First-principles data

compound; system; functional; remark; result
Ru(0001) (clean surface); "reaction Ru(EtCp)2 → C14H17Ru* + H* (by C-H scission; Ru(EtCp)2 = bis(ethylcyclopentadienyl)ruthenium) at a full inhibitor layer of pentanenitrile (bound by BuCN → C5H8N* + ½ H2; 2.5 per nm²), less one molecule per cell,, 1.57 nm² cell"; optB88-vdW//r²SCAN+rVV10; not checked against measurements; "TS energy relative to separated reactants -0.12 eV; activation energy from the adsorbed state 0.94 eV; change in transition-state energy due to the inhibitor (inhibited − uninhibited, most favorable site on each) 1.55 eV; reaction energy to the adsorbed products, relative to the separated reactants -0.89 eV"
m-ZrO2(-111) hydroxylated with 4.5 bridging OH nm⁻²; "reaction [C2H3O2]* + MoCl5 → Cl* + [C2H3O2]MoCl4* at a full inhibitor layer of acetic acid (bound by AcOH + OH* → C2H3O2* + H2O; 4.5 per nm²), less one molecule per cell,, 1.33 nm² cell"; rev-vdW-DF2//r²SCAN+rVV10; "not checked against measurements; from a constrained structure, not a true saddle; the true top may be higher"; TS energy relative to separated reactants -0.81 eV
a-HfO2 (6.7 OH/nm²); "reaction O-H* + Hf(NMe2)4 → O-Hf(NMe2)3* + HNMe2 (Hf(NMe2)4 = tetrakis(dimethylamido)hafnium) at a full inhibitor layer of pyrrole (bound by pyrrole + OH* → C4H4N* + H2O; 3.3 per nm²), less one molecule per cell,, 1.19 nm² cell"; optB88-vdW//r²SCAN+rVV10; "not checked against measurements; one patch of a glass that a learned potential made; the top may be a constrained point on the way into the layer"; "TS energy relative to separated reactants -1.22 eV; change in transition-state energy due to the inhibitor (inhibited − uninhibited, most favorable site on each) 0.80 eV"
amorphous SiO2 with 4.1 OH per nm²; "reaction O-H* + SiH2(NEt2)2 → O-SiH2(NEt2)* + HNEt2 (SiH2(NEt2)2 = bis(diethylamino)silane) at a full inhibitor layer of (dimethylamino)trimethylsilane (bound by SiMe3(NMe2) + H* → SiC3H9* + C2H7N; 2.8 per nm²), less one molecule per cell,, 1.45 nm² cell"; r²SCAN+rVV10; "not checked against measurements; one patch of a glass that a learned potential made; the slab has a lower form"; "TS energy relative to separated reactants -0.17 eV; activation energy from the adsorbed state 0.55 eV; change in transition-state energy due to the inhibitor (inhibited − uninhibited, most favorable site on each) 0.71 eV; reaction energy to the adsorbed products, relative to the separated reactants -1.06 eV; reaction energy from the separated reactants to the separated products -0.65 eV"
W(110) (clean surface); "reaction Hf(NMe2)4 → C8H23HfN4* + H* (by C-H scission; Hf(NMe2)4 = tetrakis(dimethylamido)hafnium) at a full inhibitor layer of 1,2,4-triazole (bound by triazole → C2H3N3*; 2.7 per nm²), less one molecule per cell,, 1.48 nm² cell"; r²SCAN+rVV10; not checked against measurements; "TS energy relative to separated reactants -1.27 eV; activation energy from the adsorbed state 0.79 eV; change in transition-state energy due to the inhibitor (inhibited − uninhibited, most favorable site on each) 2.35 eV; reaction energy to the adsorbed products, relative to the separated reactants -2.76 eV"
model of the native oxide film on cobalt, wurtzite CoO(0001) with bridging OH at a surface density of 5.7 nm⁻²; "reaction O-H* + Ru(EtCp)2 → O-Ru(EtCp)* + EtCpH (Ru(EtCp)2 = bis(ethylcyclopentadienyl)ruthenium) at a full inhibitor layer of acetylacetone (enol) (bound by Hacac + OH* → C5H7O2* + H2O; 2.8 per nm²), 1.40 nm² cell"; optB88-vdW//r²SCAN+rVV10; "not checked against measurements; a higher saddle may lie on the way; an unconfirmed saddle; other bonds change too; this method nearly closes the oxide's gap"; "TS energy relative to separated reactants 2.92 eV; activation energy from the adsorbed state 3.93 eV; change in transition-state energy due to the inhibitor (inhibited − uninhibited, most favorable site on each) 2.29 eV"
a-TiO2 (4.1 OH/nm²); "reaction Ru(tmm)(CO)3 → Ru(tmm)(CO)2* + CO (Ru(tmm)(CO)3 = tricarbonyl(trimethylenemethane)ruthenium) at a full inhibitor layer of butylphosphonic acid (bound by BuPO3H2 + OH* → PC4H10O3* + H2O; 3.4 per nm²), 1.46 nm² cell"; r²SCAN+rVV10; "not checked against measurements; one patch of a glass that a learned potential made"; "TS energy relative to separated reactants 1.79 eV; activation energy from the adsorbed state 2.52 eV; change in transition-state energy due to the inhibitor (inhibited − uninhibited, most favorable site on each) 0.81 eV; reaction energy to the adsorbed products, relative to the separated reactants 1.23 eV; reaction energy from the separated reactants to the separated products 1.39 eV"
(2×1)-O/Mo(110) with 1/2 ML of O at 3-fold sites; reaction Ru(dmbd)(CO)3 → Ru(dmbd)(CO)2* + CO* (Ru(dmbd)(CO)3 = tricarbonyl(2,3-dimethylbutadiene)ruthenium), 1.12 nm² cell; rev-vdW-DF2//r²SCAN+rVV10; r2SCAN+rVV10 missed its lab check on barriers; TS energy relative to separated reactants -1.76 eV
amorphous Al2O3 with 7.2 OH per nm²; "reaction O-H* + MoCl5 → O-MoCl4* + HCl at a full inhibitor layer of butylsilane (bound by SiH3(nBu) + H* → SiC4H11* + H2; 2.7 per nm²), less one molecule per cell,, 1.11 nm² cell"; optB88-vdW//r²SCAN+rVV10; "not checked against measurements; one patch of a glass that a learned potential made; the slab has a lower form"; "TS energy relative to separated reactants -0.31 eV; activation energy from the adsorbed state 1.03 eV; change in transition-state energy due to the inhibitor (inhibited − uninhibited, most favorable site on each) 0.92 eV; reaction energy to the adsorbed products, relative to the separated reactants -0.77 eV; reaction energy from the separated reactants to the separated products -0.61 eV"
TiN (100), bare; "reaction [C6H18NSi2]* + Ru(EtCp)2 → EtCp* + [C6H18NSi2]Ru(EtCp) (Ru(EtCp)2 = bis(ethylcyclopentadienyl)ruthenium) at a full inhibitor layer of hexamethyldisilazane (bound by SiMe3(NHSiMe3) → Si2C6H18N* + ½ H2; 1.7 per nm²), 1.78 nm² cell"; rev-vdW-DF2//r²SCAN+rVV10; "not checked against measurements; from a constrained structure, not a true saddle; its electronic state is in doubt"; "TS energy relative to separated reactants 5.52 eV; activation energy from the adsorbed state 6.42 eV"
NH2/NH-terminated amorphous Si3N4 (4.3 NH2/nm², 4.3 NH/nm²); "reaction [C2H3O2]* + MoO2(acac)2 → acac* + [C2H3O2]MoO2(acac) (MoO2(acac)2 = bis(acetylacetonato)dioxomolybdenum) at a full inhibitor layer of acetic acid (bound by AcOH + NH2* → C2H3O2* + NH3; 4.3 per nm²), less one molecule per cell,, 1.16 nm² cell"; rev-vdW-DF2//r²SCAN+rVV10; "not checked against measurements; a higher saddle may lie on the way; a structure isn't fully relaxed; from a constrained structure, not a true saddle; its edge-sharing tetrahedra may be unusually reactive; one patch of a glass that a learned potential made; the slab has a lower form"; TS energy relative to separated reactants 2.48 eV
Si30C10O55H30 supercell representing OSG (SiCOH) with 1 terminal methyl per 3 Si; reaction Si-O + H2 → Si-H + H-O of one molecule with one Si-O bond, at one 1.63 Å bond picked for a low transition state, with the attacked Si bonded to 4 O, and the leaving O to 2 Si at an angle of 126° to the bond; PBE0-D3(BJ) on r²SCAN+rVV10 geometries; "barely checked against measurements; the glass is a bond-switching model; probably about 0.2 eV too low, to judge by coupled cluster on molecules"; "ETS (vs. free gas + empty glass) 2.10 eV; activation energy relative to the molecule's lowest-energy state next to the bond 2.23 eV"
amorphous SiBCN with 8% H (modelled as Si28B24N54C8H10); reaction B-C + NH3 → B-NH2 + H-C of one molecule with one B-C bond, mean over 3 typical bonds; PBE0-D3(BJ) on r²SCAN+rVV10 geometries; "barely checked against measurements; the glass is a bond-switching model; this glass's gap and easiest reactions may be those of defects; probably about 0.2 eV too low, to judge by coupled cluster on molecules"; ETS (vs. free gas + empty glass) 1.75 eV
Co(0001) (clean surface); "reaction Ru(EtCp)2 → Ru(EtCp)* + EtCp* (Ru(EtCp)2 = bis(ethylcyclopentadienyl)ruthenium) at a full inhibitor layer of butanethiol (bound by BuSH → C4H9S* + ½ H2; 6.1 per nm²), 1.47 nm² cell"; rev-vdW-DF2//r²SCAN+rVV10; "not checked against measurements; a surface atom is drawn up, over an unknown barrier; the top may be a constrained point on the way into the layer"; "TS energy relative to separated reactants 4.55 eV; change in transition-state energy due to the inhibitor (inhibited − uninhibited, most favorable site on each) 4.93 eV"
bare Cu(111); "reaction Hf(OtBu)4 → C16H35HfO4* + H* (by C-H scission; Hf(OtBu)4 = tetrakis(tert-butoxo)hafnium) at a full inhibitor layer of acetylacetone (enol) (bound by Hacac → C5H7O2* + ½ H2; 2.7 per nm²), 1.48 nm² cell"; optB88-vdW//r²SCAN+rVV10; "not checked against measurements; the inhibitors move aside, over an unknown barrier"; "TS energy relative to separated reactants 0.62 eV; activation energy from the adsorbed state 1.69 eV; change in transition-state energy due to the inhibitor (inhibited − uninhibited, most favorable site on each) 0.47 eV; reaction energy to the adsorbed products, relative to the separated reactants -0.25 eV"
amorphous WO3 with 4.1 OH per nm² (a model of tungsten's native oxide); "reaction O-H* + MoO2Cl2 → O-MoO2Cl* + HCl at a full inhibitor layer of acetic acid (bound by AcOH + OH* → C2H3O2* + H2O; 3.4 per nm²), less one molecule per cell,, 1.46 nm² cell"; HSE06-D3(BJ)//r²SCAN+rVV10; "not checked against measurements; one patch of a glass that a learned potential made"; "TS energy relative to separated reactants 0.12 eV; activation energy from the adsorbed state 1.13 eV; change in transition-state energy due to the inhibitor (inhibited − uninhibited, most favorable site on each) 0.44 eV; reaction energy to the adsorbed products, relative to the separated reactants -0.15 eV"
amorphous Si2N2O; reaction Si-N + HF → Si-F + H-N of one molecule with one Si-N bond, at one 1.75 Å bond picked as typical, with the attacked Si bonded to 4 N, and the leaving N to 3 Si at angles of 109° and 121° to the bond; r²SCAN+rVV10; "barely checked against measurements; a learned potential made the glass; probably about 0.2 eV too low, to judge by coupled cluster on molecules; the attacked bond doesn't fully break"; "ETS (vs. free gas + empty glass) 1.49 eV; activation energy relative to the molecule's lowest-energy state next to the bond 1.94 eV"
a-Ta2O5 (4.7 OH/nm²); "reaction [C6H5N]H* + HfCl4 → [C6H5N]HfCl3* + HCl at a full inhibitor layer of aniline (bound by aniline + OH* → C6H6N* + H2O; 3.9 per nm²), 1.27 nm² cell"; optB88-vdW//r²SCAN+rVV10; "not checked against measurements; one patch of a glass that a learned potential made; the slab has a lower form"; "TS energy relative to separated reactants 1.27 eV; activation energy from the adsorbed state 1.97 eV; reaction energy to the adsorbed products, relative to the separated reactants 1.00 eV; reaction energy from the separated reactants to the separated products 1.05 eV"
Cu2O(100) with 5.6 bridging OH/nm² (model of native copper oxide); "reaction [C6H6N]* + Hf(NMe2)4 → NMe2* + [C6H6N]Hf(NMe2)3 (Hf(NMe2)4 = tetrakis(dimethylamido)hafnium) at a full inhibitor layer of aniline (bound by aniline + OH* → C6H6N* + H2O; 4.2 per nm²), less one molecule per cell,, 1.43 nm² cell"; rev-vdW-DF2//r²SCAN+rVV10; "not checked against measurements; a higher saddle may lie on the way; an unconfirmed saddle"; "TS energy relative to separated reactants 1.81 eV; activation energy from the adsorbed state 2.58 eV"
porous low-k organosilicate glass (SiCOH) with two methyl groups per three Si atoms (simulated as Si27C18O45H54); reaction Si-CH3 + H2 → Si-H + CH4 of one molecule with one Si-CH3 bond, at one 1.84 Å bond picked for a low transition state, with the attacked Si bonded to 3 O and 1 C, and the leaving C to 3 H and 1 Si at angles of 110°, 111° and 111° to the bond; r²SCAN on r²SCAN+rVV10 geometries; "barely checked against measurements; the glass is a bond-switching model; other bonds change too; probably about 0.2 eV too low, to judge by coupled cluster on molecules"; "ETS (vs. free gas + empty glass) 2.98 eV; activation energy relative to the molecule's lowest-energy state next to the bond 2.98 eV"